Crystal & Symmetry & Functional & Formation energy [eV/atom] \\
\hline
Ca2NbO6Sc & R-3 & HSE06 hybrid DFT & -3.2 \\